Simulation summary

monoclinic ZrO2 (P21/c), Zn on Zr's site, charge -1, spin 1/2, about C1 symmetry, nucleus: Zr with 7 O at 2.06 to 2.28 Å, 2.13 Å from the atom with the most spin by DD-PBE0 on HSE06 geometries (remark: this charge is never the stable one; the isotropic part is numerically unsure by about 3 MHz; the isotropic part lacks core polarization) → isotropic ⁹¹Zr hyperfine coupling a 9.76 MHz
ordered Hf0.5Zr0.5O2 (No. 7), substitutional Al impurity at the Zr site paired with a substitutional F impurity at the O site, polar orthorhombic phase, Hf and Zr in alternate (001) planes, charge -1, spin 1/2, on the O site with 1 Hf and 2 Zr at a mean 2.11 Å, about C1 symmetry, nucleus: Zr with 7 O at 2.06 to 2.29 Å, 3.49 Å from the atom with the most spin by r2SCAN on HSE06 geometries (remark: hardly checked against measurements for such a metal; much of the isotropic part may be the PAW potential's error; the isotropic part is numerically unsure by about 3 MHz; the orbital term is left out, and may be large; the isotropic part lacks core polarization; in a test radical the isotropic part was over 25% off the all-electron value) → isotropic ⁹¹Zr hyperfine coupling a 12.9 MHz